Simulation summary

According to DD-RSH-CAM, a Fe atom occupying a Si lattice site (Fe(Si)) in 3C-SiC (F-43m) has a distance from the Fe atom to its nearest neighbour, C (charge +2) of 1.99 Å, a displacement of the Fe atom from the lattice site (charge +2) of 0.01 Å, a distance from the Fe atom to its nearest neighbour, C (charge +1) of 1.95 Å, a displacement of the Fe atom from the lattice site (charge +1) of 0.03 Å, a distance from the Fe atom to its nearest neighbour, C (charge 0) of 1.99 Å and a displacement of the Fe atom from the lattice site (charge 0) of 0.01 Å.
According to r2SCAN+rVV10, the reaction Si2H6 → SiH2(SiH3)* + H* (opening one of the surface's Si-Si bonds) on Cl-passivated Si(100)-2×1 with each dimer atom bonded to one Cl (cell footprint 1.18 nm²) (remark: this method missed its lab check on barriers; a higher saddle may lie on the way; a lower, reacted state exists) has an activation barrier (from the adsorbed state) of 2.15 eV.